| Compound | Symmetry | System | Theory | Average DOS within approximately ±0.2 eV of the Fermi level [states/eV per atom] |
|---|---|---|---|---|
| Hf3CN2 | P-62m | cell parameters taken from Nb3CN2 | HISS | 0.455 |